Computed values

compound  symmetry  case  theory  remark  result
TaNb2Ru  F-43m  -  PET-OMat-S (machine-learned potential)  -  formation energy from the elements -0.2 eV atom⁻¹
double perovskite Ba2ScNbO6  -  -  HISS  -  calculated band gap 5.0 eV
NaCeS2  R-3m, #166  -  PET-OMat-S (machine-learned potential)  -  highest Gamma-point phonon wavenumber of the calculated cell 241.8 cm-1
Rb4SeTe  R-3m  -2.4% biaxial strain in the (11-20) plane  GGA-PBEsol  -  static k value 6
chalcopyrite BeSiAs2  -  -  PET-OMAD-S (machine-learned potential)  -  modulus of rigidity (Hill average) 51.67 GPa; E_VRH 126.5 GPa; stiffness matrix element C11 123.2 GPa; stiffness matrix element C12 51.54 GPa; stiffness matrix element C13 52.92 GPa; stiffness matrix element C33 125.4 GPa
LiAgRuH6  P-6m2, #187  -  r²SCAN  doubtful  lattice constant c 4.846 Å
Hf3Si4C7  R3m, #160  keeping the Ti3Si4C7 lattice  r²SCAN  -  ⟨d_NN⟩ 1.901 Å; ⟨d_NN⟩ (Hf site, 4-fold coordination) 2.056 Å
Zr6Zn2AlIn3  I4mm, #107  -  GGA-PBEsol  without LO-TO splitting  highest optical phonon frequency at Γ 269 cm-1
AgCuHgSiSe4  I-4, #82  -  BEEF-vdW  -  calculated band gap 0.0 eV
MoPt2  Immm  +1.6% biaxial strain in the (100) plane  GGA-PBEsol  -  calculated band gap 0.0 eV
Al2CO  R-3m, #166  -  M06  -  calculated direct gap E_g,dir 2.679 eV
Tl2SCl6  Fm-3m  -  optPBE-vdW  -  formation energy from the elements -0.8 eV atom⁻¹
La3AuGa2  P4/mmm, #123  -  GGA-PBEsol  -  volume per atom 26 Å^3/atom
Rb2SiSe3  P-1  -  r²SCAN  -  volume per atom 34 Å^3/atom
MgY3O  Pm-3m, #221  -  GGA-PBEsol  -  isotropic Poisson ratio (VRH) 0.218; polycrystalline P-wave velocity 5.506 km s⁻¹; isotropic aggregate V_S 3.305 km s⁻¹; Debye temperature (elastic) 389.4 K
CdZnSeTe  I2_12_12_1, #24  pressurized to 6 GPa  HSE  -  unit-cell edge length a 5.971 Å; lattice parameter b 5.985 Å; lattice constant c 11.71 Å; theoretical density 6.101 g/cm³; ⟨d_NN⟩ 2.499 Å; minimum first-shell coordination distance d_min of Cd 2.608 Å
Cs4Cd2SeS3  Cm  -  r²SCAN  -  formation energy from the elements -1.2 eV atom⁻¹
Ba2CuAgO8  P1  -  GGA-PBEsol  doubtful: it relaxed to a cell whose proportions differ from the given one's by over 8%  polycrystalline P-wave velocity 3.643 km s⁻¹; isotropic aggregate V_S 1.764 km s⁻¹; Debye temperature (elastic) 239.7 K
In3AlNSb3  Amm2, #38  shear strain of +3% between the [010] and [001] directions  r²SCAN  without LO-TO splitting  highest optical phonon frequency at Γ 448 cm-1
Fr2Ag2TiTe4  C222, #21  -  r²SCAN  -  CBM effective mass 0.93 m0
WRhPtNi  I-4m2, #119  -  r²SCAN  -  electronic DOS in a window of about ±0.2 eV centered on the Fermi energy 0.590 states/eV per atom; mean Fermi velocity ⟨v_F⟩ 4.291 10⁵ m/s; intraband plasma frequency ω_p (isotropic average) 4.964 eV; basal-plane Drude plasma energy ħω_p 4.804 eV; c-axis Drude plasma frequency 5.269 eV; direction-averaged ρλ 10.27 10⁻¹⁶ Ω m²
InGa2P3  Cmc2_1, #36  (100)-plane biaxial strain: +2.4%, cell clamped out of plane  GFN1-xTB (tight binding)  -  total energy per atom referenced to zero strain 13.69 meV atom⁻¹; ⟨σ_∥⟩ (tension positive) 3.712 GPa
HfVCN  Pmn2_1, #31  -  r²SCAN  -  theoretical density 9.766 g/cm³; ⟨d_NN⟩ 1.986 Å; unit-cell edge length a 3.020 Å; lattice parameter b 5.759 Å; lattice constant c 4.996 Å; ⟨d_NN⟩ (V site, 6-fold coordination) 2.153 Å
AgHg2AlTe4  I-42m, #121  -  r2SCAN0  -  calculated direct gap E_g,dir 1.792 eV